Calculated properties

Formula & System & Functional & Remark & Barrier height ΔE‡ above the adsorbed pre-reaction complex [eV] & TS energy relative to isolated reactants [eV] & Reverse activation energy [eV] & ΔE‡_overall (maximum of E$_j$ − E$_i$ with state j after state i) [eV] \\
\hline
α-cristobalite SiO2(101) with 4.9 single silanols per nm² & etch step (*O)2ZrF2 + HCl(g) → (*O)ZrClF2···*OH (HCl adding across the Zr-O back bond; once the site has reacted with 1 HF; Zr in place of the reacting Si atom; the site also has a dative bond to *OH), 1.63 nm² cell & HSE06-D3(BJ)//r2SCAN+rVV10 & r2SCAN+rVV10 missed its lab check on barriers & 0.20 & -0.18 & 0.35 & 0.20 \\